DFT results

Compound  Symmetry  System  Method  Remark  E_surf [J m⁻²]
CrB-type molybdenum monoboride  -  (130)-oriented surface  r2SCAN  -  2.77
Sc4CaO6  C2/m  (20-3)-oriented surface  r2SCAN  -  1.42
Ti15S28  P321  (0001)-oriented surface  r2SCAN+rVV10  -  0.15
Ca2Cs7H11  I4/mmm  (001)-oriented surface  r2SCAN+rVV10  -  0.17
Pt2NiTa  I4/mmm  (112)-oriented surface, NSP calculation  r2SCAN  -  2.26
CdCu2O4  I41/a  (110)-oriented surface  r2SCAN+U+rVV10  -  1.57
Pd5Cs9C5  R-3  (01-12)-oriented surface  r2SCAN  perhaps lowered by a distortion  0.33
MgSc2N  P63/mmc  (10-12)-oriented surface  r2SCAN  -  1.27
Pd16Hf5ScSi7  I4mm  (101)-oriented surface  r2SCAN  -  1.80
Th3Ca2Ge3C  P63/mcm  (10-10)-oriented surface  r2SCAN  -  1.08
Al2FeAc3O9  C2/m  (20-1)-oriented surface  r2SCAN+U  -  1.48
lead zirconate titanate 50/50  I4mm  (110)-oriented surface  r2SCAN  -  0.90
Sn15MoGe16Si31As  P1  (010)-oriented surface  r2SCAN  -  0.95
YRh3  R-3m  (01-12) surface  r2SCAN  -  1.95
Al2BeSiO6  P-1  (100)-oriented surface  r2SCAN  -  0.70
Li2Mo2O7  P-1  (10-1) surface  r2SCAN+U+rVV10  -  0.44
HfNb4C3NH  Cm  (10-1)-oriented surface  PBEsol  -  2.42
BaPd4Al2Si2  P4/mmm  (201) surface  r2SCAN  -  1.05
KHTe2O6F2  P-1  (001)-oriented surface  r2SCAN+rVV10  -  0.32
DyBO3  R-3c  (10-17) surface  r2SCAN  -  1.12
TaSc2S6  C2/m  (13-1)-oriented surface  r2SCAN+D4  perhaps lowered by a distortion  0.26
Sr10As2Se7  P-1  (001)-oriented surface  r2SCAN  may be polar  0.76
AlNiPt2  I4/mmm  (112)-oriented surface  r2SCAN+rVV10  -  2.02
AuCu4Sc  F-43m  (100)-oriented surface  r2SCAN  -  1.72